Simulation summary

Calculations on Al4As3Sb (space group R3m) with GGA-PBEsol yield a transverse sound velocity v<sub>t</sub> of the polycrystalline aggregate of 3.053 km s⁻¹ and an elastic-constant Debye temperature T<sub>D</sub> of 348.5 K.

Calculations on AlCd<sub>2</sub>AgTe<sub>4</sub> (space group P1) with MACE-MPA-0 (machine-learned potential) yield a transverse sound velocity v<sub>t</sub> of the polycrystalline aggregate of 1.449 km s⁻¹ and an elastic-constant Debye temperature T<sub>D</sub> of 149.1 K.

With GGA-PBEsol, we obtain for Mg4GeSnO8 (space group P2/m) a transverse sound velocity v<sub>t</sub> of the polycrystalline aggregate of 4.380 km s⁻¹ and an elastic-constant Debye temperature T<sub>D</sub> of 661.3 K.

Calculations on NaScZn4P4 (space group P2/m) with r²SCAN yield a transverse sound velocity v<sub>t</sub> of the polycrystalline aggregate of 3.450 km s⁻¹ and an elastic-constant Debye temperature T<sub>D</sub> of 436.4 K.

Calculations on In<sub>3</sub>Sc<sub>4</sub>N<sub>7</sub> (space group C2/m) with GGA-PBE yield a transverse sound velocity v<sub>t</sub> of the polycrystalline aggregate of 4.301 km s⁻¹ and an elastic-constant Debye temperature T<sub>D</sub> of 617.7 K.

Calculations on InAl<sub>2</sub>YN<sub>4</sub> (space group P2/m) with GGA-PBEsol yield a transverse sound velocity v<sub>t</sub> of the polycrystalline aggregate of 4.537 km s⁻¹ and an elastic-constant Debye temperature T<sub>D</sub> of 677.8 K.

Calculations on ordered In<sub>1.5</sub>Al<sub>0.5</sub>O<sub>3</sub> (space group R32) (R3 order with 38% unlike pairs) with SevenNet-0 (machine-learned potential) yield a transverse sound velocity v<sub>t</sub> of the polycrystalline aggregate of 3.090 km s⁻¹ and an elastic-constant Debye temperature T<sub>D</sub> of 449.9 K.

With MACE-MPA-0 (machine-learned potential), we obtain for CoRh (space group Imma) a transverse sound velocity v<sub>t</sub> of the polycrystalline aggregate of 3.383 km s⁻¹ and an elastic-constant Debye temperature T<sub>D</sub> of 477.7 K.